First-principles data

HSE06 on r²SCAN geometries gives an O atom (bonded to 2 Ga and 1 Zn; 3.42 Å from the defect) at interstitial H (charge +1; as a hydroxyl; nearest metals Ga at 2.6 Å, In at 2.6 Å, Zn at 2.6 Å, Zn at 2.9 Å and Ga at 3.2 Å) in a-InGaZnO4 (remark: such values missed their lab check; a learned potential made the glass; includes a lasting rearrangement of the glass) a ¹⁷O C_Q of 5.25 MHz.